First-principles data

* monoclinic AgAuCu3 (space group C2/c): DFT-r2SCAN (remark: doubtful) energy of mixing from Au4Ag and Cu4Ag in the Immm structure -2.690 meV/atom